First-principles data

Calculations on Al on Ga's site next to Fe on Ga's site in wurtzite GaN in P63mc (charge 0, spin 5/2, about C1 symmetry, nucleus: Ga with 4 N at 1.94 to 1.95 Å, 3.18 Å from the atom with the most spin, the higher in isotropic coupling's size of 2 such) with PBEsol on HSE06 geometries (remark: the isotropic part lacks core polarization) yield a Fermi contact term for ⁶⁹Ga of 10.3 MHz and a ⁶⁹Ga anisotropic hyperfine parameter b (A∥ = a + 2b) of 1.18 MHz.